{"compound": "α-cristobalite SiO2(101) with a single-silanol surface concentration of 4.9 × 10¹⁴ cm⁻²", "system": "reaction O-Ta(NMe2)4* + H2O + H2O → O-Ta(NMe2)3(OH)* + HNMe2 + H2O (co-reactant's ligand exchange; following O-H* + Ta(NMe2)5 → O-Ta(NMe2)4* + HNMe2; the grafted Ta is bonded to one O of the surface), 1.63 nm² cell", "method": "HSE06-D3(BJ)//r2SCAN+rVV10", "calculated gap of the thin slab with its surface states (before the step) [eV]": 4.72, "highest occupied level of the slab (before the step, relative to vacuum) [eV]": -5.68, "lowest unoccupied level of the slab (before the step, relative to vacuum) [eV]": -0.96, "calculated gap of the thin slab with its surface states (at the transition state) [eV]": 4.05, "calculated gap of the thin slab with its surface states (after the step, with any gaseous product gone) [eV]": 4.59, "highest occupied level of the slab (after the step, with any gaseous product gone, relative to vacuum) [eV]": -5.74}